Computed values

Compound, Symmetry, System, Method, Remark, Principal ¹⁷O hyperfine value (smallest in size) [MHz], Principal ¹⁷O hyperfine value (middle in size) [MHz], Principal ¹⁷O hyperfine value (largest in size) [MHz], Core-polarization part of the isotropic ¹⁷O hyperfine coupling [MHz]
α-Al2O3, R-3c, "C on Al's site next to Y on Al's site, charge 0, spin 1/2, about C1 symmetry, nucleus: O with 1 C at 1.39 Å and 3 Al at 1.99 to 2.20 Å, 1.39 Å from the atom with the most spin", HSE06, -, -1.03, -3.71, -43.9, 8.42
HfO2, Pca21, "C on O's site next to N on O's site, charge 0, spin 1/2, on the O site with 4 Hf at a mean 2.18 Å and the O site with 4 Hf at a mean 2.18 Å, about C1 symmetry, nucleus: O with 3 Hf at 2.04 to 2.15 Å, 2.73 Å from the atom with the most spin", HSE06, the electron may be partly the host's own, -3.86, -3.91, -17.2, 3.31
monoclinic zirconium(IV) oxide, -, "O–Ti complex (O_i–Ti_Zr), charge +1, spin 1/2, about C1 symmetry, nucleus: O with 3 Zr at 2.05 to 2.15 Å and 1 O at 2.36 Å, 2.36 Å from the atom with the most spin", HSE06, -, -5.56, -5.95, -46.6, 11.4